Calculated properties

According to r²SCAN-D4//ωB97X-D3(BJ), the gas-phase dissociative ionization e⁻ + Mn(MeCp)(CO) → Mn(CO) + MeCp⁺ + 2 e⁻ (remark: not checked against measurements; a ground state's spin is unsure; a ligand is only loosely held, with no true bond) has a 0 K thermochemical threshold energy of 11.68 eV.

At the r²SCAN-D4//ωB97X-D3(BJ) level, the gas-phase dissociative electron attachment e⁻ + GeMe3(NSi2H6) → GeMe3⁻ + NSi2H6 (remark: not checked against measurements) shows a 0 K thermochemical threshold energy of 2.75 eV.

At the ωB97M-V//ωB97X-D3(BJ) level, the gas-phase electron–POF₂ collision process yielding the POF⁺ fragment ion, a neutral F atom and 2 free electrons (remark: not checked against measurements) shows a 0 K thermochemical threshold energy of 15.02 eV.

According to B2GP-PLYP-D3(BJ)//ωB97X-D3(BJ), the gas-phase ion-pair formation e⁻ + Ru(acac)2(CO) → Ru(acac)(CO)⁺ + acac⁻ + e⁻ (acac: acetylacetonato) (remark: not checked against measurements) has a 0 K thermochemical threshold energy of 8.39 eV.

According to CCSD(T)//ωB97X-D3(BJ), the gas-phase dissociative ionization e⁻ + Al(NEt2) → Al + NEt2⁺ (rearranged) + 2 e⁻ (remark: not checked against measurements) has a 0 K thermochemical threshold energy of 8.85 eV.

According to r²SCAN-D4//ωB97X-D3(BJ), the gas-phase dissociative ionization e⁻ + ZnEt(iPr) → Zn(iPr)⁺ + C2H5 + 2 e⁻ (remark: not checked against measurements) has a 0 K thermochemical threshold energy of 9.30 eV.

According to B2GP-PLYP-D3(BJ)//ωB97X-D3(BJ), the gas-phase ion-pair formation e⁻ + SiCl3(NMe2) → SiCl3⁻ + NMe2⁺ + e⁻ (remark: not checked against measurements; a ground state's spin is unsure; the ion is taken intact, though it has a lower isomer) has a 0 K thermochemical threshold energy of 10.12 eV.

At the ωB97M-V//ωB97X-D3(BJ) level, the reaction MoHCl₂(g) + e⁻ → MoHCl⁺(g, rearranged) + Cl⁻(g) + e⁻ (remark: not checked against measurements) shows a 0 K thermochemical threshold energy of 8.40 eV.